According to LDA (VWN), ordered TlI0.5Cl0.5 (Amm2) has a hole mass (harmonic mean over directions) of 0.360 m_e. According to DFT-HSE06, Sr3VBiO8 (R3m) (remark: doubtful) has a hole mass (harmonic mean over directions) of 6.643 m_e.